Calculated properties

OH-terminated amorphous SiO₂ (4.1 OH nm⁻²), reaction O-H* + HfCp2Cl2 → O-Hf(C5H5)2Cl* + HCl (HfCp2Cl2 = dichlorobis(cyclopentadienyl)hafnium) at a full inhibitor layer of acetic acid (bound by AcOH + OH* → C2H3O2* + H2O; 3.4 per nm²), 1.45 nm² cell by rev-vdW-DF2//r2SCAN+rVV10 (remark: not checked against measurements; a spectator ligand has slipped on or left its metal; an unconfirmed saddle; one patch of a glass that a learned potential made; the slab has a lower form) => transition-state energy (relative to the separated reactants) 1.91 eV, activation barrier (from the adsorbed state) 2.76 eV, shift of the transition-state energy by the inhibitor (inhibited less uninhibited surface, each at its best site) 2.21 eV